[HSE] La3YPt8 in Cm, Hf substituting for La (next to 4 La and 12 Pt), 1 in 9 (remark: doubtful: the average over energy may be far from the value at the Fermi level itself, and can even change the other way): electronic DOS in a window of about ±0.4 eV centered on the Fermi energy = 0.376 states/eV per atom
[r²SCAN] Mg-Pt-Pd compound Mg2PtPd3 in Cmmm, (010) face, thickness t = 12.1 Å: surface energy = 1.45 J m-2
[MACE-MPA-0 (machine-learned potential)] V-Ru compound V2Ru in I4/mmm, Pd replacing Ru (Pd_Ru), 1-in-9 replacement: energy of substitution = 1.17 eV
[SevenNet-l3i5 (machine-learned potential)] silver rhodium fluoride AgRhF4 in P21/c, neutral Ag-on-Rh antisite defect (AgRh), 24-atom supercell, referenced to the pure elements: formation energy = 0.93 eV
[SevenNet-l3i5 (machine-learned potential)] C15 HoPt2, neutral Pt-site vacancy (VPt), 24-atom supercell, Ho-rich conditions: formation energy = 0.17 eV
[HSE] Mg4Pb4S7Se in C2/m, Ag substituting for Mg (next to 5 S and 1 Se), 1 in 8: calculated widest band gap in the vicinity of the Fermi level = 1.092 eV, calculated energy gap between occupied and unoccupied states = 0.000 eV
[rVV10] W2S3Se in Pc, sheet, 1 layer (remark: doubtful): electron affinity (EA) = 3.74 eV
[GGA-PBEsol] tin manganese telluride Sn2MnTe4 in C2/m: magnetization M = 0.51 μB/atom